* Os2Al3 (I4/mmm), 0.2 at.% excess Os: PBEsol + dilute-defect thermodynamics (remark: the same calculation in r2SCAN missed its lab check on diffusion in compounds; a lower path may exist; uses lower magnetic states in which it wasn't relaxed) effective activation energy at 300 °C of diffusion by the Os vacancy, formation plus migration (in the basal plane) 5.02 eV, effective activation energy at 300 °C of diffusion by the divacancy, formation plus migration (in the basal plane) 5.22 eV, effective activation energy at 300 °C of diffusion by the Os interstitial, formation plus migration (in the basal plane) 6.16 eV